We ran r2SCAN meta-GGA on a (110)-oriented film of Ti2ZnGe3 (approximately 8 Å thick, indexed in the unit cell of the ordered structure) and found that its calculated band gap is 0.00 eV. When the (110) surface plane of Pd3NiCu2 (P4/mmm, No. 123) (8.3 Å thick layer) is calculated with DFT (PBEsol), the net magnetization is 0.23 Bohr magnetons per atom. We ran DFT (PBEsol) on arsenic replacing copper (AsCu) in La2Cu2O5 (Pbam, No. 55) (1/8 substitution) and found that its electronic density of states near the Fermi level (within about 0.4 eV) is 0.204 states/eV per atom. We ran r2SCAN meta-GGA on Sr2CaIn4O9 (R32, No. 155) (remark: doubtful: the cell and its end members may not have kept one structure) and found that its mixing energy relative to Sr3In4O9 and Ca3In4O9 in the R32 structure is 11.50 meV per atom. When a (100)-oriented film of Zn2In3 (thickness ~11 Å, Mg replacing the outermost In atoms) is calculated with r2SCAN meta-GGA, the electronic density of states near the Fermi level (within about 0.2 eV) is 0.393 states/eV per atom. When CsAlTe2 (C2/c, No. 15) is calculated with MGGAC, the direction-averaged hole mass mh (harmonic mean) is 1.092 mₑ. We ran DFT (PBEsol) on Sc3Pt2Ga3 (P-62m) and found that its compression modulus is 109 GPa. We ran optB88-vdW on cobalt replacing copper (CoCu) in Na5CuO2S (P4/mmm, No. 123) (1/4 substitution) and found that its net spin magnetization integrated over the cell is 2 μ_B and its largest atomic spin magnetic moment is 1.703 μ_B. When NaAgCl6 (P-1, No. 2) is calculated with optB86b-vdW, the calculated largest energy gap near the Fermi level is 1.739 eV and the calculated highest occupied to lowest unoccupied eigenvalue gap is 0.873 eV. We ran r2SCAN meta-GGA on sulfur replacing oxygen (SO) in Ca4OCl6 (P63mc, No. 186) (1/4 substitution) and found that its unit cell dimension a is 9.204 angstrom, its unit cell dimension c is 6.874 angstrom, its average distance from the dopant site to its 4 nearest neighbors is 2.556 angstrom and its relative variation of the volume per atom is 3.688 %. We ran DFT-LDA on Sc8Rh4Co2NiPd (P2/m, No. 10) (remark: doubtful: it includes the strain energy of another functional's geometry) and found that its mixing energy relative to Sc4Rh2CoPd and Sc4Rh2CoNi in the R-3m structure is 0.182 meV per atom. When the (001) surface of InP (P42/mnm) (14.6 Å film) is calculated with r2SCAN meta-GGA, the ionization potential (IP) is 5.33 eV. When InP (phase not stated) is measured, the ionisation energy is 5.69 eV (photothreshold).